Computed values

Cr2Ta2C3 [C2/m] by HSE06 → elastic Debye temperature 601.1 K